| Compound | Space group | Functional | Result |
|---|---|---|---|
| Fe2YSi2 | No. 139 | r2SCAN+rVV10 | formation enthalpy -0.59 eV atom⁻¹ |
| In2NbTi3N2 | No. 156 | GGA-PBEsol | bulk modulus K 155 GPa |